Formula	System	Theory	Remark	Result
reaction Ni(tmeda)* → Ni* + tmeda* on Al/Ni-terminated NiAl(110)	tmeda: tetramethylethylenediamine	harmonic transition-state theory on r²SCAN+rVV10//rev-vdW-DF2	the same calculation in rev-vdW-DF2 missed its lab check on barriers; DFT didn't follow the whole path	log10 k_fwd (s⁻¹) at 200 °C 1.4; log10 k_fwd (s⁻¹) at 300 °C 3.4; log10 k_fwd (s⁻¹) at 400 °C 4.8; lg(k_rev/s⁻¹) at 300 °C, site-normalised, unit coverages 10.4
SiO2(101) (α-cristobalite, single SiOH: 4.9 nm⁻²)	Cl atom (bonded to Al; accepting an H bond from O) of intact adsorbed AlCl, θ = 0.61 nm⁻²	HSE06 ΔSCF on r²SCAN+rVV10 geometries	its lab check passed, but had no case like this; at best metastable, as a reacted form is lower	BE(Cl 2p3/2) relative to E_vac of the surface prior to adsorption (single-line experimental calibration) 204.06 eV
antipolar Pbca-HfO2 with 6.25% of the host cations replaced by titanium	on a (001) polar-phase template at -2% epitaxial strain, in its own energetically favored orientation, one Hf30Ti2O64 quasirandom configuration	r²SCAN+rVV10	-	average effective coordination number of Ti 6.3; mean Ti bond length 2.042 angstrom; average effective coordination number of Hf 6.8; mean Hf bond length 2.132 angstrom; average effective coordination number of O 3.4; mean O bond length 2.123 angstrom
silicon-I	Ag_{Si}–H_{i}, charge +1, spin 1/2, about C1 symmetry, nucleus: Si with 3 Si at 2.31 to 2.38 Å and 1 Ag at 2.40 Å, 4.16 Å from the atom with the most spin	DD-PBE0 on HSE06 geometries	-	spin density integrated over the atom's Voronoi cell 0.086 electrons
formation of the SiH2Cl⁺/Br⁻ ion pair in electron collisions with free SiH2ClBr molecules	-	CCSD(T)//ωB97X-D3(BJ)	not checked against measurements	thermochemical onset at 0 K 8.55 eV
the aqueous cleavage of the Ge-H bond of Ge(GeH3)F2-H (a cluster model of germanium) by HF2⁻	3 further explicit waters, etchant at 1 mol/L, associative path	ωB97M-V/SMD//B3LYP-D4	this method missed its lab check; no saddle was found, so a constrained structure stands in for it	ΔE_elec of TS1 (Ge-F formation) vs. separated reactants -23.5 kJ mol⁻¹
amorphous Al2O3 with a surface fluorine density of 7.2 nm⁻²	C atom (bonded to 3 H and C; one of 4 alike) of intact adsorbed SiH3(NiPr2), θ = 0.90 nm⁻²	r²SCAN on r²SCAN+rVV10 geometries	one small patch, and a learned potential made the glass; the surface is metastable, as it has a lower form; a bond of the surface opens	C Bader charge (ground state) 0.04 e; Bader atomic charge q(C) in the core-hole final state, hole charge counted -1.09 e; number of electrons gained by the adsorbate on core-hole formation from Bader analysis, which overestimates the charge transfer 0.07; range of initial-state C 1s core-level shifts among like atoms (max − min) 0.25 eV
single Ga atom on suspended 1H-MoS2 monolayer with a 21.8° 5-7 tilt grain boundary having Mo-Mo bonds	-	rev-vdW-DF2 on r²SCAN+rVV10 geometries	the same calculation in r2SCAN+rVV10 missed its lab check	binding energy at the global-minimum site with respect to the free atom, positive if bound 2.71 eV; transition-state energy relative to the isolated atom, for passage through the sheet -2.13 eV; energy relative to an adatom on the pristine sheet at its deepest site -1.40 eV; energy at the top of the pass-through path measured from the adatom state on the pristine monolayer -0.82 eV